Simulation summary

crystal, system, theory, greatest force pulling the Br back [eV/Å], rise of the Br at the greatest force [Å], angle of its flight from the normal (as the Br comes clear) [degrees], kinetic energy of its lateral motion (as the Br comes clear) [eV], kinetic energy of the slab (as the Br comes clear) [eV], largest displacement in the slab (as the Br comes clear) [Å]
surface formed when 13.5 Br atoms per nm² are added to clean Si(100) with p(2×2) dimer buckling, "recoil ejection of Br from the surface, outward normal impulse on an outermost bromine atom bound to 1 surface silicon atom, recoil energy 5.369 eV, one trajectory in a 1.18 nm² simulation cell at 0 K", r²SCAN molecular dynamics, 2.47, 0.81, 30, 0.11, 1.04, 0.77